Computed values

DD-RSH-CAM run on InAlP2 in P-4m2, Cu on Al's site (remark: this charge state isn't settled) finished: distance from the Cu atom to its nearest neighbour, P (charge 0) = 2.37 Å, displacement of the Cu atom from the lattice site (charge 0) = 0.07 Å, distance from the Cu atom to its nearest neighbour, P (charge -1) = 2.41 Å, displacement of the Cu atom from the lattice site (charge -1) = 0.00 Å, distance from the Cu atom to its nearest neighbour, P (charge -2) = 2.37 Å, displacement of the Cu atom from the lattice site (charge -2) = 0.01 Å